First-principles data

Crystal & Symmetry & System & Theory & Surface energy [J m⁻²] \\
\hline
Ac$_{2}$ScSiAs(0 0 1) surface & P4/nmm & - & r2SCAN & 0.54 \\
KLaSnO$_{4}$(0 0 1) surface & P$\bar{4}$2$_{1}$m & - & r2SCAN & 0.28 \\
Pt$_{2}$Be(1 0 1) surface & I4/mmm & - & PBE & 1.87 \\
TaOF3 & Immm & (001) surface & r2SCAN+rVV10 & 0.25 \\
CsLiRu$_{2}$As$_{2}$(0 0 1) surface & P4mm & - & r2SCAN+rVV10 & 0.23 \\
NiH(1 0 0) surface & Fm$\bar{3}$m & spin polarization neglected & r2SCAN+rVV10 & 1.73 \\
half-Heusler LiGaSi(1 1 0) surface & - & - & r2SCAN+rVV10 & 0.94 \\
BaMg$_{2}$Si$_{2}$(1 1 2) surface & I4/mmm & - & r2SCAN & 0.83 \\
Ag3Cd2 & P-3m1 & (0001) surface & r2SCAN & 0.42 \\
LaCu$_{2}$B$_{2}$C(1 1 2) surface & I4/mmm & - & r2SCAN & 1.09 \\
ThPt$_{3}$Al$_{2}$(21$\bar{3}$2) surface & P6/mmm & - & r2SCAN+rVV10 & 1.71 \\
RbAcRh$_{4}$As$_{4}$(0 0 1) surface & P4/mmm & - & r2SCAN+rVV10 & 0.50 \\
ScRhP & P-62m & (20-21) surface & r2SCAN & 1.52 \\
CeNi$_{2}$Si$_{2}$(1 0 3) surface & I4/mmm & - & r2SCAN & 1.43 \\
MgCu2 & Fd-3m & (111) surface & r2SCAN & 1.41 \\
CsBaPt$_{4}$(1 1 0) surface & F$\bar{4}$3m & - & PBE & 0.63 \\
PtRhO$_{2}$N(0 1 0) surface & P2$_{1}$/c & - & r2SCAN & 1.65 \\
CaDySi(2 0 1) surface & Pnma & - & r2SCAN & 0.84 \\
Cs$_{2}$Cu$_{4}$O$_{3}$(0 0 1) surface & C2/m & - & r2SCAN+rVV10 & 0.22 \\
BaAu$_{2}$(10$\bar{1}$1) surface & P6/mmm & - & r2SCAN+rVV10 & 0.69 \\
AgTaO$_{3}$(01$\bar{1}$5) surface & R$\bar{3}$c & - & r2SCAN+rVV10 & 1.33 \\
delta-TaON(1 0 0) surface & - & - & r2SCAN & 1.03 \\
AcPt$_{2}$Sn$_{2}$(4 0 1) surface & C2/m & - & r2SCAN & 0.91 \\
PaTe(2 1 0) surface & Pm$\bar{3}$m & - & r2SCAN+rVV10 & 1.04 \\